Computed values

With DFT-PBEsol, we obtain for the 8-formula-unit SrTiO3 perovskite supercell with 5 Sn substituted for Ti (one quasi-random cell, stress-free, space group P1, pseudocubic axes a ≤ b ≤ c) (remark: the same calculation in r2SCAN+rVV10 missed its lab check; the cell is polar, so this may be a frozen ferroelectric's response; omits the quantum motion that keeps real SrTiO3 non-polar) a frequency of the a-polarised soft phonon of 125 cm^-1, a polar soft-mode frequency ωSM along b of 226 cm^-1, a wavenumber of the soft transverse optical phonon polarised along c of 225 cm^-1, an a-axis soft-mode contribution normalized to the a-axis ionic dielectric constant of 0.11, a soft-mode dielectric strength normalised to the sum over all polar phonons (E ∥ b) of 0.08 and a ratio of the soft-mode dielectric strength to the ionic permittivity along c of 0.12.